With DFT-HSE06, we obtain for Tc on Ti's site in rutile TiO2 [P42/mnm] (charge +1, spin 1, about C2 symmetry, nucleus: Tc with 6 O at 1.85 to 2.04 Å, part of the defect and with the most spin) (remark: transition-metal guests' couplings missed their lab check; the orbital term is left out, and may be large) an isotropic ⁹⁹Tc hyperfine coupling a of -331 MHz and an axial ⁹⁹Tc hyperfine coupling b (A∥ = a + 2b) of 65.5 MHz.
With DFT-HSE06, we obtain for Tc$_{Sn}$ in rutile SnO$_2$ [No. 136] (charge 0, spin 3/2, about D2h symmetry, nucleus: Tc with 6 O at 2.02 to 2.03 Å, part of the defect and with the most spin) (remark: transition-metal guests' couplings missed their lab check; the orbital term is left out, and may be large) an isotropic ⁹⁹Tc hyperfine coupling a of -333 MHz and an axial ⁹⁹Tc hyperfine coupling b (A∥ = a + 2b) of -5.78 MHz.